We ran revPBE0 on tetragonal Pb₅Ge₃O₈ [I4mm, No. 107] and found that its reflectance R at λ = 589 nm is 18.55 %, its n at 589 nm is 2.513, its extinction coefficient k at 589 nm is 0.000, its n at 193 nm is 2.173 and its extinction coefficient k at 193 nm is 1.579.
When cubic RuNb₃ [Pm-3n, No. 223] is calculated with PBEsol, the reflectance R at λ = 589 nm is 69.19 %, the extinction coefficient k at 589 nm is 5.210, the n at 193 nm is 1.282 and the extinction coefficient k at 193 nm is 2.963.
We ran TM on GePb5C5Sn [Pmm2] and found that its reflectance R at λ = 589 nm is 39.16 %, its extinction coefficient k at 589 nm is 1.657, its n at 193 nm is 1.441 and its extinction coefficient k at 193 nm is 2.233.
When trigonal Ti₄S₂Se₅Te [P3m1, No. 156] (at the lattice parameters of Zr₄S₂Se₅Te) is calculated with optPBE-vdW, the reflectance R at λ = 589 nm is 34.64 %, the n at 589 nm is 2.591, the extinction coefficient k at 589 nm is 1.721, the n at 193 nm is 1.109 and the extinction coefficient k at 193 nm is 1.063.
In the lab, PbS (Fm-3m) shows a refractive index of 4.3 (at 632 nm, 298 K). We ran PBEsol on PbS [I4/mmm] and found that its reflectance R at λ = 589 nm is 48.17 %, its n at 589 nm is 5.159, its n at 193 nm is 0.918 and its extinction coefficient k at 193 nm is 1.612.
When tetragonal SnRb₂Cl₄I₂ [I4/mmm, No. 139] is calculated with OFR2, the reflectance R at λ = 589 nm is 13.14 %, the n at 589 nm is 2.126, the extinction coefficient k at 589 nm is 0.135, the n at 193 nm is 2.034 and the extinction coefficient k at 193 nm is 0.929.
We ran LAK on trigonal Si₂Se₃ [P-31m, No. 162] (at the lattice parameters of Si₂Te₃) and found that its reflectance R at λ = 589 nm is 28.50 %, its n at 589 nm is 3.187, its extinction coefficient k at 589 nm is 0.546, its n at 193 nm is 1.920 and its extinction coefficient k at 193 nm is 1.940.
We ran PBEsol on Ti2Hf2O7 [C2/m] (remark: doubtful: it relaxed to a cell whose proportions differ from the given one's by over 8%) and found that its reflectance R at λ = 589 nm is 10.73 %, its n at 589 nm is 1.951, its extinction coefficient k at 589 nm is 0.185, its n at 193 nm is 2.253 and its extinction coefficient k at 193 nm is 0.978.